Computed values

Cr5Ge3C (P6_3/mcm, no. 193), under uniaxial strain of -1.2% in the [0001] direction; DFT-PBEsol; mean transverse strain: 0.303 %
AuCu3Sn4 (P-3m1), +0.5% uniaxial strain along [11-20]; DFT-r2SCAN; mean transverse strain: -0.199 %
ordered Sn0.8Ge0.2Te (I4/mmm, no. 139), under uniaxial strain of -1.5% in the [001] direction; DFT-r2SCAN; mean transverse strain: 0.023 %
Ac2HfN2S2 (I4/mmm, no. 139), under uniaxial strain of +1.5% in the [001] direction; DFT-HSE06; mean transverse strain: -0.173 %
CoPtPd2Si5 (P3m1, no. 156), under uniaxial strain of -3% in the [0001] direction; DFT-r2SCAN; mean transverse strain: 1.200 %
CuZnO2 (P3m1, no. 156), under uniaxial strain of -2% in the [1-100] direction; DFT-r2SCAN; mean transverse strain: 0.781 %
ZrTi2N3 (I4/mmm, no. 139), under uniaxial strain of -1.5% in the [110] direction; DFT-r2SCAN; mean transverse strain: 0.324 %
RbSmO2 (R-3m, no. 166), under uniaxial strain of +1.5% in the [0001] direction; DFT-PBEsol; mean transverse strain: -0.265 %
InBPSb (P3m1, no. 156), under uniaxial strain of -1.2% in the [1-100] direction; DFT-r2SCAN; mean transverse strain: 0.225 %
TaNbSi3C5 (P3m1, no. 156), under uniaxial strain of +2% in the [1-100] direction; DFT-r2SCAN; mean transverse strain: -0.406 %
ordered Sr0.5Ca0.5CuAs (P-3m1, no. 164), under uniaxial strain of -1.5% in the [0001] direction; DFT-r2SCAN; mean transverse strain: 0.238 %
GdSn3 (P4/mmm, no. 123), under uniaxial strain of -1.5% in the [110] direction; DFT-PBEsol; mean transverse strain: 0.515 %
delta-tungsten monocarbide, under uniaxial strain of -1.5% in the [11-20] direction; DFT-r2SCAN; mean transverse strain: 0.314 %
Nb4W5 (I4/mmm), +2.4% uniaxial strain along [110]; DFT-r2SCAN; mean transverse strain: -0.810 %
Mo3Cr2 (P4/mmm, no. 123), under uniaxial strain of +1.2% in the [001] direction; DFT-r2SCAN; mean transverse strain: -0.317 %
Sb4Te3 (R-3m, no. 166), under uniaxial strain of -1.2% in the [0001] direction; r2SCAN+D3(BJ); mean transverse strain: 0.263 %
ZrAs2O6F2 (P-3m1, no. 164), under uniaxial strain of +1.2% in the [0001] direction; HSE06+D3; mean transverse strain: -0.092 %
hexagonal dilithium peroxide (P6_3/mmc, no. 194), under uniaxial strain of +0.75% in the [1-100] direction; DFT-HSE06; mean transverse strain: -0.149 %
Fe5Co3PtNi (P4mm), -1% uniaxial strain along [110]; DFT-PBEsol; mean transverse strain: 0.361 %
wurtzite CdO (P63mc), -1% uniaxial strain along [11-20]; DFT-PBEsol; mean transverse strain: 0.468 %
NiTi (P31m, no. 157), under uniaxial strain of +2% in the [0001] direction; DFT-PBEsol; mean transverse strain: -0.752 %
δ-WN (P-6m2), +3% uniaxial strain along [0001]; DFT-r2SCAN; mean transverse strain: -0.912 %
α-trizinc diphosphide, under uniaxial strain of -2.4% in the [001] direction; DFT-r2SCAN; mean transverse strain: 0.789 %
SrPbZn2O2S2 (P3m1, no. 156), under uniaxial strain of -2.4% in the [11-20] direction; r2SCAN+rVV10; mean transverse strain: 0.806 %